DFT results

Crystal	Symmetry	System	Theory	Mean distance from N to its 4 nearest neighbours [Å]
InGa3PNAs2	Pmm2	1 + 1 superlattice	r²SCAN	2.131